Calculated properties

formula; symmetry; functional; heat of formation [eV/atom]; experimental value
rhombohedral ZnSn(BO₃)₂; #148; r²SCAN; -2.2; -
Hf3Cu2Ga4; Cm; r²SCAN; -0.5; -
trigonal ThMg₂Si₂; #164; r²SCAN; -0.4; -
orthorhombic Ti₄GeSi₇; #24; r²SCAN; -0.5; -
Y3Ni6In2; Im-3m; r²SCAN; -0.4; -
fcc aluminium; -; r²SCAN; 0.0; -
B2 CaPd; -; r²SCAN; -0.7; -
tetragonal HfHg; #129; optB86b-vdW; -0.1; -
wurtzite mercuric sulfide; -; r²SCAN+rVV10; -0.2; HgS (phase not stated): formation enthalpy = -58.2 kJ/mol (298 K)
rhombohedral Sr₆FeRh₃O₁₂; #155; r²SCAN+U; -2.3; -
monoclinic PbZrO₄; #13; r²SCANh; -2.3; -
orthorhombic RbCuZrS₃; #63; r²SCANh; -1.5; -